compound; symmetry; case; experimental value; method; max. atomic spin moment ms [μ_B]
orthorhombic gadolinium orthoaluminate; Imma, orthorhombic; -; GdAlO3 (Pnma): ordered moment 6.1 μB (for Gd, below 0.83 of the Néel temperature, neutron diffraction); DFT (PBEsol); 6.861
rhombohedral RbErO2; R-3m, rhombohedral; -; -; OFR2; 2.815
TaNi3; -; (0001)-cut slab, about 13 Å thick, with Co for the outermost Ni; -; HSE12; 1.562
tetragonal MnBi2S4; I41/amd, tetragonal; -; -; MS1; 4.249